When a surface Ru atom (bonded to H, 6 Al and 4 Ru, and to S of the adsorbate; 0.1 Å above the adsorbate-free surface's top heavy atom; one of 2 alike) beside reacted H2S (split into S (on Al and Ru) and 2 × H (on Ru)) on clean (110) surface of RuAl (θ = 1.00 nm⁻²) is calculated with PBEsol ΔSCF on r2SCAN+rVV10 geometries (remark: its lab check passed, but had no case like this; other products may be lower), the core-level Ru 3d5/2 binding-energy shift (relative to the substrate's own line) is 0.42 eV.